[LC-ωPBE-D3(BJ)/SMD//B3LYP-D4] H₂O₂ oxidation of the Si–H bond of the Si model cluster SiH(SiH₃)₂–H in water, 1 additional explicit water molecule(s), etchant 1 mol/L, stepwise oxidation (remark: this method missed its lab check): Gibbs energy of the reactant complex relative to the separated reactants (25 °C) = 31.1 kJ/mol, Gibbs energy of the first transition state relative to the separated reactants (Si-O forms, 25 °C) = 149.5 kJ/mol, Gibbs energy of the intermediate relative to the separated reactants (adduct, 25 °C) = 143.7 kJ/mol, Gibbs energy of the second transition state relative to the separated reactants (H-O forms, Si-H breaks and O-O breaks, 25 °C) = 174.5 kJ/mol, Gibbs energy of the product complex relative to the separated reactants (25 °C) = -387.0 kJ/mol
[LC-ωPBE-D3(BJ)/SMD//B3LYP-D4] breaking of the Al-N bond in a cluster model of AlN, AlF₂(H₂O)-NHAl(OH)₂(H₂O), on reaction with HF in the aqueous phase, 3 extra explicit H2O, [etchant] = 1 M, incoming ligand coordinates to the metal first (remark: this method missed its lab check; includes the metal's uptake of water; the metal may hold too few waters; forms with a further bridge, which can be much lower, were left out): Gibbs energy of the reactant complex relative to the separated reactants (25 °C) = -20.3 kJ/mol, Gibbs energy of the first transition state relative to the separated reactants (Al-F forms, 25 °C) = 4.5 kJ/mol, Gibbs energy of the intermediate relative to the separated reactants (with the bond whole and a new group other than water on the metal, 25 °C) = -38.4 kJ/mol, Gibbs energy of the second transition state relative to the separated reactants (Al-N breaks and H transfer, 25 °C) = 10.8 kJ/mol, Gibbs energy of the product complex relative to the separated reactants (25 °C) = -96.0 kJ/mol